GW (G₀W₀@HSE06) run on Cd3BeSeTe3 (No. 156) finished: calculated smallest direct gap = 1.821 eV
HSE06+D3(BJ) run on Lu2CCl2 (R-3m) finished: calculated band gap = 1.7 eV
DFT-PBEsol run on ordered Ga0.5In0.5Bi (No. 40) finished: formation energy = 0.1 eV/atom
DFT-PBEsol run on Ti8Ni (No. 139) finished: lowest optical phonon at the zone centre (negative if imaginary) = -87.86 cm⁻¹
DFT-r2SCAN run on Mn4Co5 (I4/mmm) finished: volume = 12 Å³/atom
DFT (LDA) run on CrAsS4, sheet, on the lattice of CrPS4 finished: work function = 5.5 eV
MACE-MPA-0 (machine-learned potential) run on Rh3Co5 (Pmm2) finished: shear modulus (Hill average) = 97.97 GPa, Young's modulus (Hill average) = 255.0 GPa, Poisson's ratio (Hill average) = 0.301, longitudinal speed of sound in a polycrystal = 5.832 km/s, transverse speed of sound in a polycrystal = 3.109 km/s, elastic Debye temperature = 447.3 K
DFT (LDA) run on VRe (No. 11) (remark: doubtful: it includes the strain energy of another functional's geometry) finished: formation energy = -0.2 eV/atom
DFT (LDA) run on Cr4Al3 (No. 139) (remark: doubtful) finished: density of states within about 0.2 eV of the Fermi level = 0.574 states/eV per atom, spin polarisation near the Fermi level = 5.57 %, largest spin moment on one atom = 1.000 μB
EAM (force field) run on Ni8CuAu3 (P-6m2) finished: elastic constant C44 = 8.92 GPa, Poisson's ratio (Hill average) = 0.405
DFT-HSE06 run on orthorhombic BeSiN2 (No. 33), (010) biaxial strain, ε∥ = -1.5%, ε⊥ = 0 finished: mean distance to the nearest neighbour = 1.724 Å, shortest distance from Si to its first shell of neighbours = 1.717 Å, longest distance from Si to its first shell of neighbours = 1.732 Å
rVV10 run on Kr (No. 194) finished: calculated smallest direct gap = 6.771 eV [experiment: Kr (solid, Fm-3m): band gap 11.61 eV]
DFT-r2SCAN run on Pd8InSn2 (No. 12) finished: bulk modulus = 143 GPa
rVV10 run on Pb2GeI6 (No. 166) finished: lowest optical phonon at the zone centre (negative if imaginary) = 14.72 cm⁻¹
PET-OMat-S (machine-learned potential) run on RhNi7 (No. 225) finished: formation energy = 0.0 eV/atom
PET-MAD-S 1.6 (machine-learned potential) run on ordered Mg0.25Zn0.75Se0.25Te0.75 (No. 156) finished: bulk modulus = 45 GPa
DFT-PBEsol run on KAg2AsCl6 (No. 146), lattice fixed to that of KAg2SbCl6 finished: mean distance to the nearest neighbour = 2.527 Å, mean distance from the As site to its 6 nearest neighbours = 2.544 Å
DFT (LDA) run on Ba2Ca2Sb2Se (No. 139) (remark: doubtful: it includes the strain energy of another functional's geometry) finished: formation energy = -1.3 eV/atom
MACE-MPA-0 (machine-learned potential) run on PtNi2Si (No. 119) (remark: without LO-TO splitting) finished: highest zone-center phonon = 264 cm-1
DFT-r2SCAN run on KScC2O6 (No. 148) finished: volume = 13 Å³/atom
DFT-HSE06 run on ordered Ga0.25Sc0.25In0.5N (No. 119) finished: density = 7.206 g/cm³, mean distance to the nearest neighbour = 2.172 Å, lattice constant a = 4.550 Å, lattice constant c = 8.911 Å, mean distance from the In site to its 6 nearest neighbours = 2.290 Å
DFT-r2SCAN run on Pb3SSe2 (P-3m1), -0.75% biaxial strain in the (0001) plane (remark: without LO-TO splitting) finished: highest zone-center phonon = 205 cm-1
MACE-MPA-0 (machine-learned potential) run on Ge3PbC4 (Pm) (remark: without LO-TO splitting) finished: highest zone-center phonon = 812 cm-1
EAM (force field) run on PtPd3Ni4 (I4/mmm), +1.5% biaxial strain in the (001) plane finished: energy relative to the unstrained cell = 1.957 meV/atom, mean in-plane stress, positive in tension = 1.542 GPa
DFT-r2SCAN run on HfMo2Si3C6 (No. 156) finished: volume = 12 Å³/atom
PET-MAD-S 1.6 (machine-learned potential) run on BeCdHgTe3 (No. 8) finished: formation energy = -0.4 eV/atom
PET-OMAD-S (machine-learned potential) run on B2 RuGa, (001) in-plane biaxial strain of +0.75% finished: lowest optical phonon at the zone centre (negative if imaginary) = 215.4 cm⁻¹
DFT-r2SCAN run on TiRuSi (No. 62), (001) biaxial strain, ε∥ = -4.5%, ε⊥ = 0 finished: calculated band gap = 0.0 eV
SevenNet-l3i5 (machine-learned potential) run on Zr2Ti2Fe2As3 (No. 46) finished: energy relative to the Amm2 order = 40.35 meV/atom
M05-2X run on La5AuS8 (No. 82) finished: calculated smallest direct gap = 4.831 eV
DFT-r2SCAN run on Fe3Cu (No. 225) finished: magnetic moment = 2.0 μB/atom
SCAN+rVV10 run on CoAu2In2 (No. 164) finished: density of states within about 0.2 eV of the Fermi level = 0.496 states/eV per atom, spin polarisation near the Fermi level = -57.61 %, largest spin moment on one atom = 2.119 μB